Simulation summary

## V_P near the interface of HfO2 with the In-terminated (001) face of InP, 2.0 Å into the InP from interface 2, the lower cation-terminated (001) face of InP against HfO2, at a site bonded to 4 In
DFT (r2SCAN) results
remark: one site in one model; the same calculation in HSE06 missed its lab check
ε(+3/+1) − E_VBM, InP: 0.12 eV

## unsupported (101) nanosheet comprising 8 cationic layers of orthorhombic Pca21-Hf0.5Zr0.5O2, polar axis c, Hf and Zr in alternate planes, with 1 × (F⁻ added on the positive face and H⁺ added on the negative face) per 37 Å² cell
r2SCAN on r2SCAN+rVV10 geometries results
remark: not checked against measurements; the bare film is only metastable
reaction energy ΔE per +/− charge pair deposited on the surfaces of the adsorbate-free slab, with HF as reactant (negative if downhill): -3.691 eV

## monoclinic HfO2 [P21/c], defect pair of Lu replacing Hf and Sc replacing Hf, charge -1, spin 1/2, about C1 symmetry, nucleus: O with 2 Hf at 2.00 to 2.09 Å and 1 Lu at 2.14 Å, 2.88 Å from the atom with the most spin
hybrid DFT (HSE06) results
remark: this charge is never the stable one
smallest-magnitude principal value of the ¹⁷O hyperfine tensor: -0.34 MHz
oxygen-17 hyperfine interaction tensor eigenvalue with the middle absolute value: -0.46 MHz
¹⁷O principal hyperfine coupling constant (largest in magnitude): -11.4 MHz
core-polarization contribution to the ¹⁷O isotropic hyperfine coupling constant: 2.88 MHz

## the reaction Ti(CH3)Cl3* → TiCl3* + CH3* on Si-terminated C54-TiSi2(111) precovered with 8.8 Si per nm², 1.36 nm² cell
harmonic transition-state theory on RPBE//rev-vdW-DF2 results
remark: may be too fast, as any rise to the separated fragments isn't counted; the reactant is unbound in this method, so this means little
log10 of the forward rate constant in s⁻¹ at 200 °C: 8.4
log10 of the forward rate constant in s⁻¹ at 300 °C: 9.0
log10 of the forward rate constant in s⁻¹ at 400 °C: 9.5

## gas-phase ligand transfer Pt(CH3)2(1,5-cod) + SiH2Cl2 → PtH(CH3)(1,5-cod) + SiHCl2CH3, cod: 1,5-cyclooctadiene
transition-state theory with Eckart tunneling on r2SCAN-D4//ωB97X-D3(BJ) results
remark: not checked against measurements; part of the path wasn't followed, so the barrier may be higher
base-10 logarithm of the limiting high-pressure rate constant k∞ in cm³ molecule⁻¹ s⁻¹ at 100 °C: -23.2
base-10 logarithm of the limiting high-pressure rate constant k∞ in cm³ molecule⁻¹ s⁻¹ at 200 °C: -21.7
base-10 logarithm of the limiting high-pressure rate constant k∞ in cm³ molecule⁻¹ s⁻¹ at 300 °C: -20.7
base-10 logarithm of the limiting high-pressure rate constant k∞ in cm³ molecule⁻¹ s⁻¹ at 400 °C: -20.0

## amorphous mixed oxide of indium, gallium and zinc in the atomic proportions 1:3:2, nearest metal to an H on metal at interstitial H (charge -1)
HSE06 ΔSCF on r2SCAN geometries results
remark: not checked against measurements; a learned potential made the glass; without the cell's charged background, about 0.2 eV higher per unit of positive charge; some sites include a lasting rearrangement of the glass; most sites probably have a lower form
In 3d BE shift vs. the defect-free film's In mean (lowest of 5 In sites): -0.60 eV
In 3d binding energy minus its mean over In atoms in the defect-free film, highest of 5 sites where the atom in question is In: 0.24 eV

## amorphous InZnO_x (In/Zn = 5/1), In atom (bonded to 6 O; 3.09 Å from the defect) at interstitial H (charge -1; as a hydroxyl; nearest metals Zn at 2.5 Å, In at 2.6 Å, In at 2.6 Å, In at 2.7 Å and In at 3.1 Å)
DFT (r2SCAN) results
remark: not checked against measurements; a learned potential made the glass; it may ionize in a larger cell; metals trap two of the electrons, and in HSE06 such forms are almost never as stable as charge +1; includes a lasting rearrangement of the glass; without the cell's charged background, about 0.2 eV higher per unit of positive charge; with the core hole its sign may differ
In 1s BE shift (initial state only) vs. mean In BE of the defect-free film: 0.42 eV
initial-state In 1s core-level binding energy shift relative to the same atom in the defect-free structure: 0.03 eV

## clean Ru(0001), band of the skeletal bend at CH bonded to two C and Ru (mixed with the antisymmetric Ru-C stretch of CH bonded to two C and Ru; the 3rd highest in wavenumber of 4 such; 2 modes per cell) at the reacting site after the step RuCp2 → C10H9Ru* + H* (RuCp2 dissociates at a C-H bond of a ring), 1.0 nm² cell
r2SCAN+rVV10 results
remark: such values missed their lab check in r2SCAN+rVV10; the product may have lower forms
intensity-weighted mean harmonic frequency: 608 cm^-1
harmonic wavenumber after deuteration (H → D): 546 cm^-1

## amorphous GaZnO_x (Ga/Zn = 2/1), Zn atom (bonded to 5 O; to 6 O without the defect; 3.51 Å from the defect) at an O vacancy holding one H (charge -1; as H on metal; the missing O was bonded to 3 Ga; nearest metals Ga at 1.7 Å, Ga at 1.8 Å, Ga at 2.2 Å, Zn at 2.9 Å and Ga at 3.1 Å)
HSE06 on r2SCAN geometries results
remark: such values missed their lab check; a learned potential made the glass; metals trap two of the electrons
electric quadrupole interaction constant C_Q(⁶⁷Zn): 23.0 MHz

## H-passivated 4H-SiC(0001), one H per surface Si, after H→Br exchange of 1.0 atoms per nm², reaction H(surface) + 1/2 Br2(g) → Br(surface) + 1/2 H2(g), 0.98 nm² cell
rev-vdW-DF2//r2SCAN+rVV10 results
remark: r2SCAN+rVV10 missed its lab check on metals; on the hexagonally stacked one of this polytype's two terraces
coverage-averaged reaction energy, 0 → this coverage: -1.36 eV

## gas-phase dissociative electron attachment e⁻ + TeH(hmds) → TeH⁻ + hmds, hmds: bis(trimethylsilyl)amido
ωB97M-V//ωB97X-D3(BJ) results
remark: not checked against measurements
thermodynamic threshold energy at 0 K: 0.31 eV

## wurtzite GaN, defect pair of Zn replacing Ga and a missing N atom, in its lowest form at each charge
DFT (r2SCAN) results
remark: not checked against measurements
relaxation volume in charge state +2 with the Fermi level at the valence band maximum: 10.8 Å^3
V_rel (q = +2, EF = CBM): 22.2 Å^3
formation energy shift per percent of tensile biaxial (001) strain, q = +2, at EF = EV: -263 meV/%
strain derivative of the defect formation energy for uniaxial stress along [100] (tensile strain positive), charge state +2, EF at the VBM, minimum over defect orientations: -100 meV/%
maximum strain derivative of the defect formation energy over orientations, uniaxial tension along [100], charge state +2, Fermi level at the VBM: -83 meV/%

## Sn(NMe2)4 adsorbed on fluorinated rutile SnO2(110), with 4.7 terminal F and 4.7 bridging F per nm², coverage 0.78 per nm², intact
r2SCAN+rVV10 results
remark: the gap nearly closes, so it's sensitive to the cell and method; at best metastable, as a reacted form is lower in r2SCAN+rVV10
length of the shortest adsorbate-to-surface Sn-F bond: 2.30 Å
largest-magnitude change in Sn-N bond length on adsorption (signed): 0.148 Å
largest-magnitude change in C-N bond length on adsorption (signed): 0.019 Å
largest-magnitude change in C-H bond length on adsorption (signed): -0.013 Å

## substitutional point defect Hf_B in an unsupported h-BN monolayer
r2SCAN+rVV10 results
remark: depends on the cell's size; a lower bound, as the guest's own compounds aren't counted; not checked against measurements
B-rich formation energy for charge state q = 0, with hafnium supplied from its hcp metal: 3.98 eV
N-rich formation energy for charge state q = 0, with hafnium supplied from its hcp metal: 1.29 eV

## rhombohedral LaAlO3, Ni replacing Al, in its lowest form at each charge
DD-r2SCAN results
remark: rough, as the host's stress is far from linear; not checked against measurements
relaxation volume in charge state +1 with the Fermi level at the valence band maximum: -1.1 Å^3
V_rel (q = +1, EF = CBM): -2.4 Å^3
formation energy shift per percent of tensile biaxial (001) strain, q = +1, at EF = EV: 17 meV/%
formation energy strain slope, uniaxial tension ∥ [100], q = +1, EF − E_VBM = 0: 4 meV/%

## alpha-quartz SiO2 [P3221], Re on Si's site, charge +1, spin 1, about C2 symmetry, nucleus: O with 1 Si at 1.66 Å and 1 Re at 1.82 Å, 1.82 Å from the atom with the most spin, mean of 2 alike
hybrid DFT (HSE06) results
smallest-magnitude principal value of the ¹⁷O hyperfine tensor: 6.80 MHz
oxygen-17 hyperfine interaction tensor eigenvalue with the middle absolute value: -7.70 MHz
¹⁷O principal hyperfine coupling constant (largest in magnitude): -12.6 MHz
core-polarization contribution to the ¹⁷O isotropic hyperfine coupling constant: 7.43 MHz